DFT results

W(CO)6/cubic TaN(100) adsorption system (bare surface, distorted), not dissociated, surface concentration 0.65E14 cm-2
functional: r²SCAN+rVV10
remark: a lower magnetic state wasn't used; the thin slab distorts; the surface is metastable, as it has a lower form
shortest bond from adsorbate C to surface Ta: 2.05 Å
shortest bond from adsorbate O to surface Ta: 2.11 Å
largest change in W-C bond length on adsorption: 0.226 Å
largest change in C-O bond length on adsorption: 0.136 Å

ring-C6 adsorbed on Si-terminated TaSi2(10-12), ring-C6: a ring of bare carbon atoms
functional: rev-vdW-DF2
remark: the surface itself rearranges
shortest C–Ta bond length between adsorbate and surface: 2.25 Å
shortest C–Si bond length between adsorbate and surface: 1.87 Å
max. C-C bond length (adsorbate): 1.48 Å

C2H4 adsorbed on the clean Ta(110) surface, not dissociated, surface concentration 0.81E14 cm-2
functional: RPBE
remark: at best metastable, as a reacted form is lower in r2SCAN+rVV10
shortest bond from adsorbate C to surface Ta: 2.29 Å